DFT results

Al₄CoRhCu₂ in P4/mmm | PBE | volume: 12.9 Å³ per atom